DFT results

Ba2IrZnO6 (Fm-3m) by SCAN+rVV10 -> formation energy -2.07 eV/atom
Y<sub>2</sub>O (P-3m1, #164) by RPA@r2SCAN -> formation energy -1.99 eV/atom
BaCa<sub>2</sub>Ga<sub>4</sub> (Immm, #71) by DFT (LDA) (remark: doubtful: it includes the strain energy of another functional's geometry) -> formation energy -0.45 eV/atom
Li<sub>2</sub>SiWO<sub>6</sub> (R3, #146) by DFT (r2SCAN) -> formation energy -2.48 eV/atom
ScGaO<sub>3</sub> (P6<sub>3</sub>/mmc, #194) by DFT (r2SCAN) -> formation energy -2.70 eV/atom
TaNbO<sub>5</sub> (Pm, #6) by DFT-PBEsol -> formation energy -2.78 eV/atom
Nb3P4 (Immm) by vdW-DF -> formation energy -0.14 eV/atom
TiRhCoGa (I-4m2) by DFT (r2SCAN) (remark: doubtful: it includes the strain energy of another functional's geometry) -> formation energy -0.73 eV/atom
BaPt (P6<sub>3</sub>/mmc, #194) by DFT-PBEsol -> formation energy -0.74 eV/atom
rock-salt ZrN (Fm-3m) by DFT (r2SCAN) -> formation energy -1.99 eV/atom; vs expt.: formation enthalpy = -87 kcal/mol (298 K)
Nb2Ta5 (I4/mmm) by MACE-MPA-0 (machine-learned potential) -> formation energy 0.00 eV/atom
Zr<sub>4</sub>GaCdC<sub>2</sub> (P-6m2, #187) by LAK (remark: doubtful: it includes the strain energy of another functional's geometry) -> formation energy -0.69 eV/atom
Fe2RuB3 (R32) by PET-OMat-S (machine-learned potential) -> formation energy -0.19 eV/atom
HgCd2S2Se (P3m1) by MACE-MPA-0 (machine-learned potential) -> formation energy -0.48 eV/atom
Nb4WMo3 (I4/mmm), I4/mmm order with 50% unlike pairs by OFR2 (remark: doubtful: it includes the strain energy of another functional's geometry) -> formation energy -0.11 eV/atom
CaSnS<sub>2</sub> (P4/mmm, #123) by hybrid DFT (HSE06) -> formation energy -1.32 eV/atom
Hf<sub>3</sub>PtSe<sub>7</sub>Te (P3m1, #156) by MACE-MPA-0 (machine-learned potential) (remark: doubtful: it includes the strain energy of another functional's geometry) -> formation energy -1.10 eV/atom
MgZn<sub>3</sub>Hg<sub>2</sub>S<sub>6</sub> (P1, #1) by DFT-PBEsol -> formation energy -0.71 eV/atom
Ga<sub>4</sub>Al<sub>2</sub>As<sub>3</sub>Bi<sub>3</sub> (P3m1, #156) by optPBE-vdW -> formation energy -0.13 eV/atom
Hf<sub>3</sub>Au<sub>5</sub> (P4/mmm, #123) by BEEF-vdW -> formation energy -0.46 eV/atom
Mn<sub>4</sub>N<sub>3</sub> (I4/mmm, #139) by DFT-PBEsol (remark: doubtful) -> formation energy -0.38 eV/atom
Cs2CaPb2Te4 (C2/m) by PET-OMat-S (machine-learned potential) -> formation energy -0.91 eV/atom
Mo<sub>2</sub>Hf<sub>2</sub>C<sub>3</sub> (R3m, #160) by MACE-MPA-0 (machine-learned potential) -> formation energy -0.45 eV/atom
AuCu<sub>2</sub>Ag (I-4m2, #119) by r2SCAN+SOC -> formation energy 0.02 eV/atom
Cs3OsS4 (I4/mmm) by DFT-PBEsol -> formation energy -0.56 eV/atom
Ti4AlSiC2 (P-6m2) by MS-PBEl (remark: doubtful: it includes the strain energy of another functional's geometry) -> formation energy -0.78 eV/atom
Pb<sub>3</sub>Si<sub>2</sub>C<sub>3</sub> (Fmm2, #42) by DFT (r2SCAN) -> formation energy 0.72 eV/atom
Hf<sub>2</sub>Ni<sub>4</sub>ZnGa (P312, #149) by OFR2 (remark: doubtful: it includes the strain energy of another functional's geometry) -> formation energy -0.53 eV/atom
CaSbNO2 (I4/mcm) by hybrid DFT (HSE06) (remark: doubtful: it includes the strain energy of another functional's geometry) -> formation energy -1.37 eV/atom
AgF<sub>2</sub>H (R-3m, #166) by DFT-PBEsol -> formation energy -1.27 eV/atom
La<sub>2</sub>Rh<sub>3</sub>Hg (R-3m, #166) by r2SCAN+D3(BJ)-ATM -> formation energy -0.62 eV/atom
potassium tetrafluoromanganate(II) (Fmmm, #69) by DFT (LDA) (remark: doubtful: it includes the strain energy of another functional's geometry) -> formation energy -2.79 eV/atom